Computed values

PBE+D2 run on ZnGa6SiN8 in #111 finished: computed minimum direct band gap = 1.742 eV
rSCAN run on KAlMo2O8 in #164 finished: computed minimum direct band gap = 4.284 eV